Calculated properties

## GeTe (R3m), polar rhombohedral structure, in compression along [2-1-10], other stresses relaxed
PBEsol results
true compressive stress at 0.8% compression: 0.65 GPa
true compressive stress at 2% compression: 1.55 GPa
true compressive stress at 4% compression: 3.02 GPa
true compressive stress at 6% compression: 4.45 GPa
true compressive stress at 8% compression: 5.70 GPa
true compressive stress at 10% compression: 7.02 GPa

## CdTe (F-43m), in compression along [111], other stresses relaxed
RPBE results
true compressive stress at 12% compression: 4.85 GPa
true compressive stress at 14% compression: 5.49 GPa
true compressive stress at 16% compression: 6.12 GPa
true compressive stress at 18% compression: 6.68 GPa
true compressive stress at 20% compression: 7.23 GPa
true compressive stress at 22% compression: 7.72 GPa